Computed values

1. Na3AgSn2(OH)2F10 in P1: HSE06 calculated least direct gap 4.23 eV, calculated band gap with spin-orbit coupling 4.00 eV
2. T2-Al2MgC2: HSE06 calculated least direct gap 3.84 eV